Simulation summary

formula; space group; system; method; result
orthorhombic copper silicide Cu4Si; Cmcm, #63; (001) face, slab: large; r2SCAN; adsorption energy of H by r2SCAN 0.21 eV
tetragonal Ti2Cu2GeSi; I4mm, #107; slab: large; r2SCAN; adsorption energy of H by r2SCAN -0.42 eV
cubic intermetallic CoNiGa2; Fm-3m, #225; (110) face, slab: large; r2SCAN; "adsorption energy of H by r2SCAN -0.20 eV; adsorption energy of Cl by r2SCAN -0.81 eV; adsorption energy of H less that of Cl by r2SCAN 0.60 eV"
trigonal intermetallic Cu3In3SnBi2; P3m1, #156; (0001) face, slab: large; r2SCAN; adsorption energy of H by r2SCAN 0.56 eV